Computed values

According to r2SCAN meta-GGA, a neutral manganese-on-palladium antisite in Mn-Pd-Al compound MnPdAl2 [P4/mmm] (32-atom cell) has an average outward breathing displacement of the defect's nearest neighbours of 0.006 angstrom and a largest displacement of a host atom of 0.053 angstrom.
At the r2SCAN meta-GGA level, a neutral titanium monovacancy (14-fold site) in Ti-W-Co compound Ti3WCo2 [P4/mmm] (24-atom cell) shows an average outward breathing displacement of the defect's nearest neighbours of -0.015 angstrom and a largest displacement of a host atom of 0.217 angstrom.
At the r2SCAN meta-GGA level, a neutral strontium monovacancy in strontium platinum phosphide SrPt3P [C2/m] (30-atom cell) shows an average outward breathing displacement of the defect's nearest neighbours of -0.074 angstrom and a largest displacement of a host atom of 0.347 angstrom.
At the r2SCAN meta-GGA level, a neutral platinum monovacancy in molybdenum chromium platinum nitride Mo2CrPtN [P4/mmm] (30-atom cell) (remark: doubtful) shows an average outward breathing displacement of the defect's nearest neighbours of -0.141 angstrom and a largest displacement of a host atom of 0.825 angstrom.